Calculated properties

Ti(SO4)(OH)2 (space group P-1)
functional: r2SCAN+rVV10
stabilization energy due to electron self-trapping: 1.29 eV
energy of the self-trapped electron level below the conduction band edge: 2.32 eV
energy level below the CBM of an electron self-trapped on Ti: 2.32 eV